First-principles data

crystal	space group	method	result
tetragonal Cs3Eu2Cl7	#139	r2SCAN+rVV10	electric field gradient (EFG) Vzz at europium nuclei -1.82 ×10²¹ V/m²; electric field gradient asymmetry η at the europium nucleus 0.00; Eu quadrupolar coupling magnitude 39.8 MHz; highest Eu NQR frequency 11.9 MHz
hexagonal CaZrNi2As2	#194	DFT-r2SCAN	electric field gradient (EFG) Vzz at arsenic nuclei 0.00 ×10²¹ V/m²
trigonal TiTaSbO6	#163	DFT-r2SCAN	electric field gradient (EFG) Vzz at oxygen nuclei 4.40 ×10²¹ V/m²; electric field gradient asymmetry η at the oxygen nucleus 0.34; O quadrupolar coupling magnitude 2.72 MHz; highest O NQR frequency 0.799 MHz
orthorhombic Sc12Co5In	#71	DFT-r2SCAN	electric field gradient (EFG) Vzz at indium nuclei 4.58 ×10²¹ V/m²; electric field gradient asymmetry η at the indium nucleus 0.85; In quadrupolar coupling magnitude 85.5 MHz; highest In NQR frequency 13.4 MHz